With HSE06 hybrid DFT, we obtain for H at an interstitial site in Li₃SmSb₂ (P-3m1) (remark: 4f levels left out) a trap level E<sub>t</sub> − E<sub>v</sub> (1−/0) of 0.00 eV and a trap depth E<sub>c</sub> − E<sub>t</sub> (1−/0) of 0.07 eV.

Calculations on platinum diffusing interstitially in zinc-blende ZnS (F-43m, no. 216) (net charge 0) with HSE06 hybrid DFT yield a 3D migration barrier of 1.04 eV.

With r2SCAN meta-GGA, we obtain for a random alloy of Nb0.75Gd0.25B2 (P6/mmm) a mixing energy of -6.7 meV/atom, a regular-solution coefficient of the mixing energy of -0.108 eV per shared site, a net spin magnetization of 0.57 μB per atom, a density of 7.32 g/cm3 and an excess volume relative to Vegard's law of -1.0 %.

With HSE06 hybrid DFT, we obtain for the (31-2) surface of Ag2PbO2 (C2/c) (ending in half a plane of Ag over O, from the bulk band edges) an IP of 5.60 eV.

Calculations on the (100) surface of ordered GeTe<sub>0.5</sub>Se<sub>0.5</sub> (Pm, no. 6) (Ge-terminated, with Se beneath) with r2SCAN+rVV10 yield a work function of 3.97 eV.

Calculations on the Sr<sub>Hf</sub>-Sr<sub>Hf</sub> associate in ordered Hf<sub>0.5</sub>Zr<sub>0.5</sub>O<sub>2</sub> (Pc, no. 7) (an ordered alloy) with PBE0 (remark: the host may rearrange around Sr_Hf–Sr_Hf(0)) yield a pairing energy (Sr<sub>Hf</sub><sup>0</sup> + Sr<sub>Hf</sub><sup>0</sup> → (Sr<sub>Hf</sub>–Sr<sub>Hf</sub>)<sup>0</sup>, isolated defects minus complex) of 0.72 eV.

With r2SCAN+U, we obtain for the (111) surface of double perovskite Ba₂MnWO₆ (terminated by a half-occupied layer of Mn, with BaO₃ beneath, from the bulk band edges) an IP of 3.52 eV.

With r2SCAN+rVV10, we obtain for the (10-11) surface of Zn<sub>2</sub>GaCr<sub>3</sub>Te<sub>8</sub> (R-3m, no. 166) (terminated by a half layer of Cr, with Zn beneath) a γ<sub>surf</sub> of 0.70 J/m^2.

With r2SCAN with HSE06 band edges, we obtain for the Be<sub>Zn</sub> defect in ZnBeSi<sub>2</sub>N<sub>4</sub> (I-4, no. 82) (in the growth that favours it most) (remark: further charges may be stable; Its formation energy is below zero at every Fermi level, so either the crystal takes up this defect in bulk, or a competing phase that would limit it isn't listed) an E<sub>form</sub> at the VBM (q = 0) of -0.12 eV.

Calculations on the Zr<sub>Sc</sub> defect in ScSbSe<sub>3</sub> (P2<sub>1</sub>/m, no. 11) with HSE06 hybrid DFT (remark: further charges may be stable) yield a trap level E<sub>t</sub> − E<sub>v</sub> (1−/1+) of 0.94 eV, a trap depth E<sub>c</sub> − E<sub>t</sub> (1−/1+) of 0.20 eV, a trap level E<sub>t</sub> − E<sub>v</sub> (2−/1−) of 0.96 eV and a trap depth E<sub>c</sub> − E<sub>t</sub> (2−/1−) of 0.17 eV.

With r2SCAN meta-GGA, we obtain for bromine diffusing interstitially in diamond-cubic Ge (Fd-3m, no. 227) (singly positive) a 3D migration barrier of 1.66 eV.

Calculations on F on O's site next to a vacancy of Hf in monoclinic HfO2 (P21/c) with HSE06 hybrid DFT (remark: the host may rearrange around F_O–v_Hf(0)) yield a total magnetic moment in charge state 0 of 1 Bohr magnetons.

Calculations on Cr on Ga's site in La2GaN3 (C2/c) (in equilibrium with the phases into which the crystal would decompose) with r2SCAN with HSE06 band edges (remark: further charges may be stable) yield an E<sub>form</sub> at the VBM (q = -3) of 8.41 eV.

Calculations on the K<sub>Ba</sub> defect in BaThBr<sub>6</sub> (Pmma, no. 51) (in the growth that favours it most) with r2SCAN+rVV10 with HSE06 band edges (remark: further charges may be stable) yield an E<sub>form</sub> at the VBM (q = 0) of 1.20 eV and an E<sub>form</sub> at the VBM (q = -1) of 2.13 eV.

Calculations on the F<sub>S</sub> defect in hexagonal GaS (in the growth that favours it most) with r2SCAN+rVV10 with HSE06 band edges yield a formation energy ΔE<sub>f</sub> with the Fermi level at the center of the bandgap of 1.77 eV.

With r2SCAN+rVV10 with HSE06 band edges, we obtain for the Sb<sub>Te</sub> defect in NiAs-type MgTe (P6<sub>3</sub>/mmc, no. 194) (in the growth that favours it most) a formation energy ΔE<sub>f</sub> with the Fermi level at the center of the bandgap of 0.74 eV.

With r2SCAN meta-GGA, we obtain for the neutral V<sub>La</sub> defect in LaCu<sub>2</sub>Si<sub>2</sub> (I4/mmm, no. 139) (La-rich) a ΔE<sub>f</sub> without atomic relaxation of 5.20 eV and a change in total magnetic moment of 0.0 Bohr magnetons.

With r2SCAN meta-GGA, we obtain for MgRu<sub>2</sub>O<sub>6</sub> (P4<sub>2</sub>/mnm, no. 136) a net magnetization of 0.00 μB per atom.

Calculations on the (111) surface of ErCoC<sub>2</sub> (Amm2, no. 38) (C-terminated, with C and Er beneath and, on the other side, Co-terminated, with Er beneath) with r2SCAN meta-GGA yield a mean specific surface energy of 1.75 J/m^2 and a mean direction-averaged surface stress (tensile positive) of 0.3 N/m.

With HSE06 hybrid DFT, we obtain for O on P's site in Zn2Ge2As3P (C2) a trap level E<sub>t</sub> − E<sub>v</sub> (0/1+) of 0.39 eV, a trap depth E<sub>c</sub> − E<sub>t</sub> (0/1+) of 0.96 eV, a trap level E<sub>t</sub> − E<sub>v</sub> (1−/0) of 0.59 eV and a trap depth E<sub>c</sub> − E<sub>t</sub> (1−/0) of 0.76 eV.

With r2SCAN with HSE06 band edges, we obtain for the V<sub>Mg</sub> defect in trirutile Bi<sub>2</sub>MgO<sub>6</sub> (in equilibrium with the phases into which the crystal would decompose) (remark: further charges may be stable) an E<sub>form</sub> at the VBM (q = +2) of 2.23 eV and an E<sub>form</sub> at the VBM (q = +1) of 3.16 eV.

With r2SCAN meta-GGA, we obtain for the (001) surface of CdGeP<sub>2</sub> chalcopyrite (terminated by a half layer of P, with CdGe beneath, from the bulk band edges) a CBM depth below vacuum of 4.23 eV. In the lab, CdGeP2 (chalcopyrite, I-42d) shows an electron affinity of 3.98 eV.

With r2SCAN with HSE06 band edges, we obtain for the C<sub>Bi</sub> defect in antiperovskite Ca<sub>3</sub>BiN a no-phonon line energy for electron trapping by the defect in charge state 0 of 0.75 eV, a Franck-Condon shift d<sub>FC</sub> for capture of an electron by a center of charge 0 of 0.41 eV, a mean phonon energy ħω for electron capture at q = 0 of 36 meV, a Huang–Rhys factor (lower bound) for electron capture in the 0 charge state of 11.5 and a classical barrier height E<sub>b</sub> for radiationless electron capture at defect charge 0 of 0.07 eV.

Calculations on the Al_Ti + Ti_Al antisite pair in La<sub>3</sub>AlTiS<sub>7</sub> (P6<sub>3</sub>, no. 173) (charge: 0) with r2SCAN meta-GGA yield an antisite pair formation energy (nearby sites) of 1.71 eV.

Calculations on the (110) surface of La<sub>3</sub>Pt<sub>3</sub>Bi<sub>4</sub> (I-43d, no. 220) (terminated by a half layer of Bi, with LaPt beneath) with r2SCAN+rVV10 yield a γ<sub>surf</sub> of 0.97 J/m^2.

Calculations on the (100) surface of Ba<sub>4</sub>Sn<sub>3</sub>O<sub>10</sub> (Cmce, no. 64) (terminated by a half layer of O, with 2 O and Ba<sub>4</sub>Sn<sub>3</sub>O<sub>4</sub> beneath, from the bulk band edges) with r2SCAN meta-GGA yield an IP of 6.30 eV.

Calculations on the (001) surface of La<sub>4</sub>C<sub>2</sub>Br<sub>5</sub> (Immm, no. 71) (LaBr<sub>2</sub>-terminated, with C beneath) with r2SCAN+rVV10 yield an outward displacement of the outermost La atoms relative to the slab centre of -0.10 Å and an outward displacement of the outermost Br atoms relative to the slab centre of 0.11 Å.

Calculations on the (10-11) surface of Ba3W2O9 (R-3c) (ending in O (out of BaO2) over BaO (out of BaO2) and O) with r2SCAN meta-GGA yield a γ<sub>surf</sub> of 0.74 J/m^2.

With r2SCAN on a learned potential's paths, we obtain for germanium vacancy (V<sub>Ge</sub>) diffusion in Ba<sub>3</sub>Al<sub>2</sub>Ge<sub>4</sub> (C2/m, no. 12) (path: the easiest) a migration energy of 1.24 eV.

Calculations on the Sn<sub>Sb</sub> defect in SbAsTeSe<sub>2</sub> (R3m, no. 160) (in the growth that favours it most) with r2SCAN+rVV10 with HSE06 band edges yield a formation energy ΔE<sub>f</sub> with the Fermi level at the center of the bandgap of 0.12 eV.

Calculations on Li on Mg's site in clinoenstatite (MgSiO3) (P21/c) (site 4e at 0.24 0.01 0.46) with HSE06 hybrid DFT (remark: further charges may be stable) yield a trap level E<sub>t</sub> − E<sub>v</sub> (0/1+) of 0.37 eV, a trap depth E<sub>c</sub> − E<sub>t</sub> (0/1+) of 6.37 eV, a trap level E<sub>t</sub> − E<sub>v</sub> (1−/0) of 1.05 eV and a trap depth E<sub>c</sub> − E<sub>t</sub> (1−/0) of 5.69 eV.

With r2SCAN meta-GGA, we obtain for the (001) surface of Mg6Pd (Cmcm) (ending in half a plane of Mg over Mg) an outward displacement of the outermost Mg atoms relative to the slab centre of -0.17 Å.